Computed values

As measured, BiPO4 (monoclinic, P21/c) has a formation enthalpy of -1173 kJ/mol, or -2.026 eV/atom. trigonal BiPO₄ was studied in HSE06, where its energy of formation equals -1.98 eV per atom.
Within HSE06+D3, tetragonal CaB₂C₂ [I4/mcm] is found to have an energy of formation of -0.41 eV per atom.
orthorhombic Ga₈Co₂Tc [Cmmm] was studied in r2SCAN, where its energy of formation equals -0.15 eV per atom.
Within r2SCAN, monoclinic Ir₃Ni₇ [C2/m] is found to have an energy of formation of 0.04 eV per atom.
orthorhombic Ti₃B₄ [Immm] was studied in r2SCAN, where its energy of formation equals -0.99 eV per atom.
Within r2SCANh, monoclinic Ti₇Pb₁₆GeO₃₂ [Cm] is found to have an energy of formation of -1.99 eV per atom.
Within r2SCAN, tetragonal Cu₂ThGe₂ [I4/mmm] is found to have an energy of formation of -0.52 eV per atom.
Within r2SCAN+rVV10, monoclinic Bi₁₆Al₃₁FeP₁₆ [C2] is found to have an energy of formation of -0.27 eV per atom.
Heusler SnFeCo₂ was studied in r2SCAN, where its energy of formation equals -0.05 eV per atom.
orthorhombic FeBiO₃ was studied in r2SCAN+U, where its energy of formation equals -1.51 eV per atom.
rhombohedral Zn₂RhLi₅ [R3̄m] was studied in r2SCAN, where its energy of formation equals -0.20 eV per atom.
Within r2SCAN, La2Ni2Cd [Cmmm] is found to have an energy of formation of -0.34 eV per atom.